| Compound | Case | Theory | Remark | net Bader charge of the reacting O atom at the TS [e] | net Bader charge of the reacting Ru atom at the TS [e] | net Bader charge of the reacting C atom at the TS [e] |
|---|---|---|---|---|---|---|
| methylated a-SiO₂ representing SiOCH, with surface densities of 2.8 nm⁻² for Si-CH₃ and 1.4 nm⁻² for OH | reaction Ru(tmm)(CO)3 → Ru(tmm)(CO)2* + CO (Ru(tmm)(CO)3 = tricarbonyl(trimethylenemethane)ruthenium) at a full inhibitor layer of butanoic acid (bound by nPrCOOH + OH* → C4H7O2* + H2O; 0.7 per nm²), in-plane cell area 1.45 nm² | r2SCAN+rVV10 | an unconfirmed saddle; one patch of a glass that a learned potential made; the slab may have a lower form | -1.67 | 0.87 | 1.14 |